Simulation summary

| Compound | Symmetry | Case | Method | Remark | Result |
|---|---|---|---|---|---|
| TaSbO5 | No. 107 | at 1.5 GPa | HSE06@PBE | - | calculated band gap Eg 3.82 eV |
| SnGeTe2 | Cm | +3.6% shear strain between [001] and [010] | GGA-PBEsol | - | mean NN distance 2.918 angstrom; minimum first-shell distance around Sn 3.028 angstrom |
| Ga3AlAs4 | I-42m | +3% uniaxial strain along [100] | SCAN | - | electron effective mass 0.06 m0 |
| MgMnSSe | No. 160 | - | r²SCAN | not the ground state | net spin moment 1.25 μB/atom |